Simulation summary

At the r2SCAN+rVV10 level, a substrate-free HfO2 film with a thickness of 12 cation layers, cut parallel to the (001) plane of the polar Pca21 crystal (P along c, 1 F⁻ adsorbed on the P+ surface and 1 F substituting for O on the P− surface per 26 Å²) (remark: not checked against measurements) shows a mean cation–F bond length for 2-coordinate F on the positively polarized surface of 2.24 Å, a mean Bader charge qB of μ_2-F at the surface on the positive side of the polarization of -0.78 e, a mean cation–O bond length for 2-coordinate O on the positively polarized surface of 2.01 Å, a mean Bader charge qB of μ_2-O at the surface on the positive side of the polarization of -1.29 e, a mean cation–O bond length for 3-coordinate O on the positively polarized surface of 2.16 Å and a mean Bader charge qB of μ_3-O at the surface on the positive side of the polarization of -1.25 e.